Task: estimate the PBEsol ΔSCF on r²SCAN+rVV10 geometries result for a surface Mo atom (bonded to O and 10 Mo, and to Cl of the adsorbate; 1.1 Å below the adsorbate-free surface's top heavy atom) beside reacted AlMe2Cl (split into CH3AlCl (on Mo and O) and CH3 (on Mo)) on Mo(110)-(2×1) with 0.5 ML of O in threefold hollow sites (adsorption density 0.89 nm⁻²) (remark: its lab check passed, but had no case like this; other products may be lower).
Answer: core-level Mo 3d5/2 binding energy (from the Fermi level, calibrated to one measured line) 227.88 eV and core-level Mo 3d5/2 binding-energy shift (relative to the substrate's own line) -0.01 eV